Simulation summary

zircon-type ZrSiO4, Al-F pair (AlSi–FO), charge -1, spin 1/2, about Cs symmetry, nucleus: O with 1 Si at 1.61 Å and 2 Zr at 2.19 to 2.21 Å, 2.21 Å from the atom with the most spin, mean of 2 alike / DD-PBE0 on HSE06 geometries (remark: the sign means little, as η is near 1) / quadrupole coupling eQVzz/h of ¹⁷O -2.72 MHz
HfSiO4 (I41/amd), F-H pair (F_O–H_i), charge -1, spin 1/2, about C1 symmetry, nucleus: O with 1 Si at 1.65 Å and 2 Hf at 2.16 to 2.22 Å, 4.43 Å from the atom with the most spin / PBEsol on HSE06 geometries (remark: this charge is never the stable one; the sign means little, as η is near 1) / quadrupole coupling eQVzz/h of ¹⁷O 3.03 MHz
monoclinic ZrO2, Y-H pair (Y_Zr–H_i), charge +1, spin 1/2, about C1 symmetry, nucleus: O with 2 Zr at 2.03 to 2.10 Å and 1 Y at 2.16 Å, 2.74 Å from the atom with the most spin / HSE06 (remark: a lower, rearranged state exists; the sign means little, as η is near 1) / quadrupole coupling eQVzz/h of ¹⁷O 1.12 MHz / field-gradient asymmetry η 0.96
B4 ZnO, Ru substitutional on Zn (RuZn), charge 0, spin 2, about Cs symmetry, nucleus: O with 4 Zn at 1.96 to 1.98 Å, 5.0 Å from the atom with the most spin, mean of 4 alike / PBEsol on HSE06 geometries (remark: the sign means little, as η is near 1) / quadrupole coupling eQVzz/h of ¹⁷O 0.21 MHz
sapphire (Al2O3), Si-Zr pair (SiAl–ZrAl), charge +1, spin 1/2, about C1 symmetry, nucleus: O with 3 Al at 1.84 to 1.93 Å and 1 Zr at 2.09 Å, 2.09 Å from the atom with the most spin / r2SCAN on HSE06 geometries (remark: this charge is never the stable one) / quadrupole coupling eQVzz/h of ¹⁷O -2.60 MHz / net spin on the atom (in its Voronoi cell) 0.055 electrons
ordered Hf0.5Zr0.5O2 (Pc), Ga-Ti pair (GaHf–TiHf), polar orthorhombic phase, Hf and Zr in alternate (001) planes, charge 0, spin 1/2, about C1 symmetry, nucleus: O with 2 Hf at 2.06 to 2.13 Å and 1 Zr at 2.17 Å, 4.77 Å from the atom with the most spin / r2SCAN on HSE06 geometries (remark: a lower, rearranged state exists) / quadrupole coupling eQVzz/h of ¹⁷O 0.86 MHz / net spin on the atom (in its Voronoi cell) 0.040 electrons
baddeleyite-type HfO2, Sr-Ti pair (SrHf–TiHf), charge -1, spin 1/2, about C1 symmetry, nucleus: O with 1 O at 2.12 Å and 3 Hf at 2.13 to 2.20 Å, with the most spin / r2SCAN on HSE06 geometries (remark: this charge is never the stable one) / quadrupole coupling eQVzz/h of ¹⁷O -8.15 MHz / net spin on the atom (in its Voronoi cell) 0.558 electrons
rutile (TiO2), Tc substitutional on Ti (TcTi), charge -1, spin 1, about D2h symmetry, nucleus: O with 2 Ti at 1.94 to 1.95 Å and 1 Tc at 2.00 Å, 2.0 Å from the atom with the most spin, mean of 2 alike / r2SCAN on HSE06 geometries / quadrupole coupling eQVzz/h of ¹⁷O -2.29 MHz / net spin on the atom (in its Voronoi cell) 0.069 electrons
w-AlN, O-Sc pair (ON–ScAl), charge 0, spin 1/2, about C1 symmetry, nucleus: O with 3 Al at 1.84 to 1.96 Å and 1 Sc at 2.14 Å, part of the defect, 2.14 Å from the atom with the most spin / r2SCAN on HSE06 geometries / quadrupole coupling eQVzz/h of ¹⁷O 2.11 MHz / net spin on the atom (in its Voronoi cell) 0.069 electrons
rutile GeO2, Cr substitutional on Ge (CrGe), charge +1, spin 1/2, about D2h symmetry, nucleus: O with 3 Ge at 1.88 to 1.90 Å, 3.44 Å from the atom with the most spin, mean of 4 alike / r2SCAN on HSE06 geometries / quadrupole coupling eQVzz/h of ¹⁷O 7.87 MHz / net spin on the atom (in its Voronoi cell) 0.001 electrons
rutile SnO2, Cr substitutional on Sn (CrSn), charge +2, spin 1, about C2v symmetry, nucleus: O with 2 Sn at 2.21 Å and 1 Cr at 2.26 Å, 2.26 Å from the atom with the most spin / r2SCAN on HSE06 geometries / quadrupole coupling eQVzz/h of ¹⁷O -11.0 MHz / net spin on the atom (in its Voronoi cell) 0.811 electrons
MgO (Fm-3m), N on O's site next to interstitial H, charge +1, spin 1/2, about Cs symmetry, nucleus: O with 6 Mg at 2.10 to 2.16 Å and 1 H at 2.15 Å, 2.91 Å from the atom with the most spin, mean of 2 alike / r2SCAN on HSE06 geometries / quadrupole coupling eQVzz/h of ¹⁷O 0.77 MHz / net spin on the atom (in its Voronoi cell) 0.027 electrons
alpha-quartz SiO2 (P3221), Al-Sn pair (AlSi–SnSi), charge +1, spin 1, about C1 symmetry, nucleus: O with 1 Si at 1.60 Å and 1 Al at 1.67 Å, 2.74 Å from the atom with the most spin / r2SCAN on HSE06 geometries (remark: HSE06, which gave the structure, may spread the hole too far) / quadrupole coupling eQVzz/h of ¹⁷O -2.44 MHz / net spin on the atom (in its Voronoi cell) 0.144 electrons
cubic diamond (C), O–vacancy pair (OC–VC), charge +1, spin 1/2, about Cs symmetry, nucleus: O with 3 C at 1.54 Å, part of the defect, 2.75 Å from the atom with the most spin / r2SCAN on HSE06 geometries (remark: may be spin-contaminated) / quadrupole coupling eQVzz/h of ¹⁷O 12.5 MHz / net spin on the atom (in its Voronoi cell) 0.009 electrons
β-Ga2O3, Fe-Zn pair (FeGa–ZnGa), charge +2, spin 3, on the Ga site with 4 O at a mean 1.84 Å and the Ga site with 6 O at a mean 2.00 Å, about C1 symmetry, nucleus: O with 3 Ga at 1.87 to 2.04 Å, 5.77 Å from the atom with the most spin / HSE06 (remark: the ground state is unsure; the sign means little, as η is near 1) / quadrupole coupling eQVzz/h of ¹⁷O 0.71 MHz / field-gradient asymmetry η 0.92
hexagonal La2O3 (P-3m1), Mn on La's site, charge -1, spin 5/2, about C3v symmetry, nucleus: O with 5 La at 2.43 to 2.81 Å, 3.4 Å from the atom with the most spin, mean of 3 alike / r2SCAN on HSE06 geometries / quadrupole coupling eQVzz/h of ¹⁷O 1.02 MHz / net spin on the atom (in its Voronoi cell) 0.012 electrons
cubic Y2O3 (Ia-3), Si-vacancy pair (SiY–VY), charge -1, spin 1/2, on the Y site with 6 O at a mean 2.28 Å and the Y site with 6 O at a mean 2.28 Å, about C1 symmetry, nucleus: O with 2 Y at 2.19 to 2.21 Å, with the most spin / r2SCAN on HSE06 geometries (remark: this charge is never the stable one) / quadrupole coupling eQVzz/h of ¹⁷O -15.2 MHz / net spin on the atom (in its Voronoi cell) 0.853 electrons